According to HSE, a neutral K-site vacancy (V_K) in KAgF₄ in I4/mcm, tetragonal (24 atoms per supercell, pure elements as reference) (remark: doubtful: it includes the strain energy of another functional's geometry) has an E_form of 8.35 eV.
At the DFT-LDA level, a neutral S-site vacancy (V_S) (site 1 of 6) in Ge₃Bi₂S₆ in R3m, rhombohedral (supercell size: 33 atoms) shows an electronic DOS in a window of about ±0.4 eV centered on the Fermi energy of 0.241 states/eV per atom.
At the r²SCAN level, a thin (100)-oriented layer of SrCu₂As₂ (~11 Å thick, indexed on the ordered crystal's axes) shows an electronic DOS in a window of about ±0.2 eV centered on the Fermi energy of 0.313 states/eV per atom.
At the GGA-PBEsol level, a thin (100)-oriented layer of Fe₃Ir₈ (~8 Å thick ({510} of the parent cubic lattice), outermost Ir replaced by Co) shows a mean distance to the closest neighbouring atom of 2.519 Å, a vertical distance between the top and bottom atoms of 7.167 Å and a nearest-neighbour separation between a substitutional atom and the host film of 2.438 Å.
At the r²SCAN level, Na₂TiO₃ in C2/c, monoclinic shows a cell volume per atom of 13.2 Å³ per atom.
According to HSE, the (0001) surface of ScTi₃In₃ in P6₃/m, hexagonal (11.7 Å thick) (remark: doubtful: it includes the strain energy of another functional's geometry) has a surface formation energy of 1.25 J/m^2.
At the PET-OMat-S (machine-learned potential) level, Br substituting for Se in HgGa4As4Se in R3m (1 in 4) shows a ΔE_sub of -0.26 eV.
At the rev-vdW-DF2 level, Sb₂AsTe₂ in C2/m, monoclinic shows a formation enthalpy of -0.04 eV per atom.
According to DFT-LDA, ZnNbF₆ in P312, trigonal has an electronic DOS in a window of about ±0.2 eV centered on the Fermi energy of 1.458 states/eV per atom.
According to r²SCAN+SOC, a neutral Mg-site vacancy (V_Mg) in MgMo₄Ir₅ in P4/mmm, tetragonal (supercell size: 40 atoms) has an electronic DOS in a window of about ±0.4 eV centered on the Fermi energy of 0.684 states/eV per atom.
At the r²SCAN+rVV10 level, the (100) surface of Ni7Al in I4/mmm (7.0 Å film) shows a magnetic moment per atom of 0.52 μB/atom.
At the r²SCAN level, a neutral O-site vacancy (V_O) in Mn₃O₄ in I4₁/a, tetragonal (28-atom simulation cell, O-rich chemical potentials) shows an E_form of 4.45 eV.
According to TM, a Te substitutional on S (Te_S) (next to 1 Sn and 2 Ti) in a sheet of Hf₂Ti₂SnS₁₀ (1/30 substitution) (remark: doubtful: it includes the strain energy of another functional's geometry) has a ΔE_sub of 0.93 eV.
At the rVV10 level, a Cl substitutional on Br (Cl_Br) in TiOBr in Pmmn, orthorhombic (1/8 substitution) (remark: doubtful: the average over energy may be far from the value at the Fermi level itself, and can even change the other way) shows an electronic DOS in a window of about ±0.4 eV centered on the Fermi energy of 0.565 states/eV per atom.
At the GGA-PBEsol level, a neutral Ta-on-Pt antisite (site 4 of 4) in Ta2Pt9In in P4/mmm (24-atom cell, from the pure elements) shows an E_form of 0.51 eV.
According to r²SCAN, the (100) surface of Cd₂HgS₂Se in Cmc2₁, orthorhombic (6.3 Å thick) has a computed band gap E_g of 1.86 eV.
At the r²SCAN level, the (111) surface of Mn₃Ir in Pm-3m, cubic (8.2 Å thick) shows an electronic DOS in a window of about ±0.2 eV centered on the Fermi energy of 0.714 states/eV per atom and a spin polarization near E_F of -14.06 %.
At the r²SCAN+D4 level, Be3Cd12As2Se13 in I-4 (far pair) (remark: doubtful: the moment doesn't fit the electron count, so bands are partly filled on this k-mesh) shows a total spin moment per cell of 1.849 Bohr magnetons and a highest spin moment of any atom of 0.280 Bohr magnetons.
At the DFT-LDA level, a two-dimensional (2D) nanosheet of orthorhombic SiP₂ in Pnma, orthorhombic (2 ML) shows a conduction-band effective mass of 0.25 m_0.
At the HSE level, the (010) surface of CuIn₃ in P2₁/m, monoclinic (3.9 Å thick) (remark: doubtful) shows an electronic DOS in a window of about ±0.2 eV centered on the Fermi energy of 0.761 states/eV per atom.
According to optB88-vdW, a F substitutional on O (F_O) (site 1 of 3) in Li₃MnO₄ in Pmn2₁, orthorhombic (x_F = 12.5%) has a total spin moment per cell of 5 Bohr magnetons and a highest spin moment of any atom of 2.532 Bohr magnetons.
At the HSE06+D3 level, tetragonal BiOBr in P4/nmm, tetragonal shows an a-axis length of 3.897 Å, a unit cell dimension c of 8.497 Å, a crystallographic density D_x of 7.848 g cm⁻³, a mean distance to the closest neighbouring atom of 2.599 Å and an avg. interlayer spacing of 8.497 Å. In experiments on it, a = 3.926, c = 8.103 Å (PbFCl type, 298 K) and the density is 8.082 g/cm³ (tetragonal, E0_1 type).
At the MACE-MPA-0 (machine-learned potential) level, the (100) surface of NaLiTe in Pnma, orthorhombic (11.4 Å thick) shows a surface formation energy of 0.52 J/m^2.
According to MACE-MPA-0+D3(BJ) (machine-learned potential), the neutral H interstitial (Hᵢ) in Hf₃SnSe₈ in P2/m, monoclinic (24 atoms per supercell, pure elements as reference) has an E_form of 0.23 eV.